Simulation summary

compound	symmetry	case	method	remark	result
YF₂ → YF + F (gas phase)	-	-	r2SCAN-D4//ωB97X-D3(BJ)	not checked against measurements	bond dissociation energy at 0 K 6.73 eV
gas-phase reaction GaCl2(O2CH) → GaHCl2 + CO2	-	-	PBE0-D3(BJ)	-	absolute value of the TS imaginary frequency 540 cm^-1; r‡(C···H), breaking 1.507 Å; r‡(Ga···O), breaking 2.013 Å; Ga···H separation in the TS structure for the nascent bond 1.696 Å
AlNi	Pm3̄m	isotropic in-plane tensile strain, (100) orientation, out-of-plane lattice spacing optimized	DFT (r2SCAN)	past the first instability in r2SCAN	ε_zz at ε_xx = ε_yy = 20% -10.4 %; ε_zz at ε_xx = ε_yy = 22% -10.8 %; ε_zz at ε_xx = ε_yy = 24% -11.2 %; ε_zz at ε_xx = ε_yy = 26% -11.5 %; ε_zz at ε_xx = ε_yy = 28% -11.9 %
amorphous ternary oxide containing gallium and zinc in a mole ratio of 5 to 1	-	Ga atom (bonded to 5 O; 3.59 Å from the defect) at an O vacancy (charge 0; the missing O was bonded to 2 Ga and 1 Zn; nearest metals Ga at 1.6 Å, Ga at 1.8 Å, Zn at 2.5 Å, Ga at 3.0 Å and Ga at 3.3 Å)	DFT (r2SCAN)	such values missed their lab check; a learned potential made the glass	C_Q(⁷¹Ga) -17.8 MHz; η (EFG) 0.16
amorphous InGaZnO4	-	In atom (bonded to 5 O at 2.06 to 2.26 Å), defect-free, quenched sample 1	LAK on r2SCAN geometries	such values missed their lab check, which had only other elements; a learned potential made the glass	QCC C_Q for In-115 304 MHz
hydroxylated monoclinic HfO₂(1̄11) slab carrying 2.3 bridging and 2.3 terminal OH groups per square nanometer	-	band of the bend of OH bonded to two Hf (the highest in wavenumber of 5 such; one mode per cell) at the reacting site after the step O-H* + HfBr4 → O-HfBr3* + HBr, cell area 1.3 nm²	r2SCAN+rVV10	such values missed their lab check in r2SCAN+rVV10; the product may have lower forms	harmonic frequency 1088 cm^-1; ω_harm (D in place of H) 789 cm^-1
Al₂SiO₅ in the amorphous state	-	one H2 molecule, min.-energy site, 1 cell, d(center–nearest atom) = 2.57 Å in pristine glass, min. contact d(H···O) = 2.38 Å	r2SCAN on r2SCAN+rVV10 geometries	not checked against measurements; a learned potential made the glass	energy of solution from the gas phase (negative if energetically favourable) 0.15 eV
50° asymmetrical (3̄ 0 1)//(5̄ 1̄ 8) boundary in C11b-structured WSi₂	-	-	DFT (r2SCAN)	not checked against measurements; a lower structure may exist	grain boundary energy per unit area 2.32 J m⁻²